At the PBEsol level, a neutral zinc vacancy (site 1 of 4) in intermetallic Ca3LaZn8 [#143] (supercell of 36 atoms) shows an electronic density of states near the Fermi level (within about 0.4 eV) of 0.535 states/eV per atom.
According to r2SCAN+SOC, a neutral carbon vacancy in CPbZr2 MAX phase (32-site supercell, all Δμ = 0 relative to the elemental phases) (remark: doubtful: it includes the strain energy of another functional's geometry) has a defect formation enthalpy ΔH_f of 3.43 eV.
According to HSE06, a (10-10) slab of cesium scandium cobalt bromide Cs2ScCoBr6 [#164] (19.7 Å slab) has a calculated electronic band gap of 2.06 eV.
At the PBEsol level, the lanthanum ruthenium telluride La6RuTe5 [#12] shows a volume of 31.8 Å^3/atom.
At the PBEsol level, CFe2La2Si2 [#12] shows an electronic density of states near the Fermi level (within about 0.4 eV) of 0.538 states/eV per atom, a Voigt–Reuss–Hill shear modulus of 53.44 GPa, a Hill-averaged Young's modulus of 136.0 GPa, a Poisson's ratio from the Hill-averaged bulk and shear moduli of 0.273, a speed of sound (longitudinal, polycrystalline) of 5.187 km s⁻¹ and a S-wave velocity of the polycrystalline material of 2.900 km s⁻¹.
According to EV93, cadmium replacing aluminum in intermetallic W2MoAl [#131] (1/8 substitution) has an electronic density of states near the Fermi level (within about 0.4 eV) of 0.393 states/eV per atom.
At the r²SCAN level, a (110) film of intermetallic CoPtCuAl5 (roughly 8 Å in thickness, outermost Al sites occupied by In) shows a work function Φ of 4.28 eV.
At the mBJ level, AsBa3Na3Sb2 [#189] shows an electron effective mass of 0.44 m₀.